DFT results

orthorhombic GeSiCSn(010) surface (Pmm2, No. 25), 9.4 Å thick / HSE12s / electron work function: 4.52 eV
tetragonal YLaCa₂(110) surface (P4mm, No. 99), 10.5 Å thick / HSE12s+SOC / electron work function: 2.76 eV